Simulation summary

Task: estimate the DFT (r2SCAN) result for FeRhPd2 (No. 123).
Answer: mean density of states in a window of roughly ±0.2 eV centred on E_F 0.630 states/eV per atom, mean carrier speed at the Fermi energy 4.399 10⁵ m/s, spin polarization ratio near the Fermi energy -14.22 %, Hill shear modulus 86.15 GPa, Hill Young's modulus E_H 226.2 GPa and C11 270.6 GPa